Computed values

1. monoclinic ZrO2(-111) hydroxylated to 4.5 bridged OH groups/nm², surface Zr atom (bonded to 6 O, and to S of the adsorbate; 1.6 Å below the adsorbate-free surface's top heavy atom) beside intact adsorbed HexSH, surface coverage 0.75 nm⁻²: PBEsol ΔSCF on r2SCAN+rVV10 geometries (remark: its lab check passed, but had no case like this; at best metastable, as a reacted form is lower; less sure for a transition metal in a compound) core-level Zr 3d5/2 binding-energy shift (relative to the substrate's own line) -0.27 eV